{"formula": "Mn3CoLi2O8", "sg": "R3m, rhombohedral", "case": "ε_biax = -1% in the (0001) plane", "xc": "PBEsol", "strain along the (0001) plane normal [%]": 0.808}
{"formula": "ordered MoS0.5SeTe0.5", "sg": "P3m1, trigonal", "case": "ε_biax = +1% in the (0001) plane", "xc": "PBE+D3(BJ)", "strain along the (0001) plane normal [%]": -0.357}
{"formula": "Pt3ZrSe5Te3", "sg": "P3m1, trigonal", "case": "ε_biax = -1% in the (0001) plane", "xc": "PBE+D3(BJ)", "strain along the (0001) plane normal [%]": 1.144}
{"formula": "RuZnP2", "sg": "R3m, rhombohedral", "case": "ε_biax = +0.8% in the (0001) plane", "xc": "PBEsol", "strain along the (0001) plane normal [%]": -0.828}